First-principles data

Crystal & Symmetry & System & Theory & Remark & Result \\
\hline
Ta3WMo8 & P1 & Ti substituting for Mo (site 1 of 8), 1 in 16 & DFT-r2SCAN & - & a 5.291 Å; lattice parameter b 6.372 Å; c 6.935 Å; ⟨d$_{NN}$⟩ (dopant site, 8-fold coordination) 2.775 Å; relative variation of the volume per atom -0.023 % \\
CdZn3Se4 & Pmm2 & In substituting for Zn (site 2 of 2), 1 in 12 & DFT-r2SCAN & - & a 4.110 Å; lattice parameter b 8.273 Å; c 5.837 Å; ⟨d$_{NN}$⟩ (dopant site, 4-fold coordination) 2.695 Å; relative variation of the volume per atom 2.829 % \\
Ag2 Rb2 Se4 Th1 & C2/m & - & DFT-r2SCAN & - & a 15.72 Å; lattice parameter b 4.341 Å; c 8.225 Å; β (conventional cell) 109.8 ° \\
Cu3 Ni6 Sb1 Sn2 & P-3m1 & - & DFT-r2SCAN & - & a 4.189 Å; c 10.24 Å \\
As2 Cd1 Sr2 & Cmc2$_1$ & substitutional Te impurity at the As site (TeAs) (6-fold site), 1 in 12 & DFT-r2SCAN & - & a 4.513 Å; lattice parameter b 17.13 Å; c 7.658 Å; ⟨d$_{NN}$⟩ (dopant site, 2-fold coordination) 2.947 Å; relative variation of the volume per atom 2.037 % \\
Ge1 Ni3 Rh4 & I4/mmm & - & DFT-PBEsol & - & a 3.814 Å; c 13.66 Å; D$_{calc}$ 11.04 g/cm³; average nearest-neighbor distance 2.545 Å; minimum interatomic distance 2.539 Å \\
CuO & I4/m & - & DFT-r2SCAN & - & a 6.824 Å; c 3.872 Å \\
MnNiCu2 & I-4m2 & - & DFT-r2SCAN & - & a 3.634 Å; c 7.142 Å; D$_{calc}$ 8.476 g/cm³; average nearest-neighbor distance 2.548 Å; minimum interatomic distance 2.548 Å \\
IrSF & R3m & I substituting for S, 1 in 16 & r2SCAN+D3(BJ) & - & a 3.362 Å; c 14.84 Å; ⟨d$_{NN}$⟩ (dopant site, 3-fold coordination) 2.524 Å; relative variation of the volume per atom 2.143 % \\
Ge1 Ir1 Ti1 & P-62c & substitutional Zr impurity at the Ti site (ZrTi), 1 in 12 & DFT-r2SCAN & - & a 6.879 Å; c 6.865 Å; ⟨d$_{NN}$⟩ (dopant site, 15-fold coordination) 3.027 Å; relative variation of the volume per atom 0.990 % \\
Ag1 Al1 Zr1 & P-62m & - & DFT-r2SCAN & - & a 6.795 Å; c 4.209 Å; D$_{calc}$ 6.691 g/cm³; average nearest-neighbor distance 2.713 Å; minimum interatomic distance 2.616 Å \\
Al2 Ga1 N5 Sc2 & R-3m & substitutional C impurity at the N site (CN) (next to 3 Ga and 3 Sc), 5% C & DFT-r2SCAN & - & a 3.036 Å; c 36.83 Å; ⟨d$_{NN}$⟩ (dopant site, 6-fold coordination) 2.159 Å; relative variation of the volume per atom 0.710 % \\
F6 Na1 Os1 & C2 & - & DFT-PBEsol & - & a 5.242 Å; lattice parameter b 9.051 Å; c 5.022 Å; D$_{calc}$ 4.561 g/cm³; average nearest-neighbor distance 1.939 Å; mean bond length at the Os site for 6-fold coordination 1.884 Å \\
SiO2 & Pmma & - & DFT-HSE06 & - & a 5.236 Å; lattice parameter b 7.501 Å; c 8.087 Å \\
Au1 Ni1 Te4 & P2/m & - & DFT-r2SCAN & - & a 5.344 Å; lattice parameter b 3.999 Å; c 7.375 Å; D$_{calc}$ 8.070 g/cm³; average nearest-neighbor distance 2.630 Å; mean bond length at the Au site for 6-fold coordination 2.880 Å \\
Al9 Nb2 Ti1 & Fmmm & substitutional Ge impurity at the Al site (GeAl) (site 4 of 4), 1 in 27 & DFT-r2SCAN & - & a 5.418 Å; lattice parameter b 8.560 Å; c 16.25 Å; ⟨d$_{NN}$⟩ (dopant site, 12-fold coordination) 2.833 Å; relative variation of the volume per atom -0.234 % \\
Ir1 Se2 & Pnma & substitutional In impurity at the Ir site (InIr) (site 2 of 2), 1 in 16 & DFT-r2SCAN & - & a 21.25 Å; lattice parameter b 3.775 Å; c 6.045 Å; ⟨d$_{NN}$⟩ (dopant site, 6-fold coordination) 2.668 Å; relative variation of the volume per atom 1.929 % \\
Cs2 S2 Zn1 & Ibam & substitutional Ba impurity at the Cs site (BaCs), 1 in 12 & DFT-r2SCAN & - & a 7.224 Å; lattice parameter b 13.78 Å; c 6.388 Å; ⟨d$_{NN}$⟩ (dopant site, 10-fold coordination) 3.532 Å; relative variation of the volume per atom -1.688 % \\
Cu1 Fe1 Sb1 & R-3m & substitutional Co impurity at the Fe site (CoFe), 1 in 8 & DFT-PBEsol & - & a 4.040 Å; c 19.73 Å; ⟨d$_{NN}$⟩ (dopant site, 11-fold coordination) 2.588 Å; relative variation of the volume per atom -0.416 % \\
Mn8 N1 & - & thin (111)-oriented layer, about 8 Å thick & DFT-PBEsol & doubtful & a 5.044 Å; average nearest-neighbor distance 2.003 Å; thickness t measured between outermost atomic centres 6.229 Å \\
Li1 Nb3 O8 & Cm & substitutional Mg impurity at the Li site (MgLi), 1 in 4 & DFT-r2SCAN & - & a 12.98 Å; lattice parameter b 3.842 Å; c 6.741 Å; ⟨d$_{NN}$⟩ (dopant site, 4-fold coordination) 2.040 Å; relative variation of the volume per atom 0.267 % \\
InGaAl2Sb4 & P-42m & - & DFT-r2SCAN & - & a 7.849 Å; c 3.171 Å \\
Cr7 Se8 & C2/m & substitutional Te impurity at the Se site (TeSe) (site 1 of 3), 1 in 16 & DFT-PBEsol & - & a 11.65 Å; lattice parameter b 7.408 Å; c 8.357 Å; ⟨d$_{NN}$⟩ (dopant site, 6-fold coordination) 2.756 Å; relative variation of the volume per atom 0.686 % \\
Bi1 In1 Se2 & R-3m & - & DFT-PBEsol & - & a 4.228 Å; c 21.16 Å; D$_{calc}$ 7.329 g/cm³; average nearest-neighbor distance 2.990 Å; minimum interatomic distance 2.969 Å \\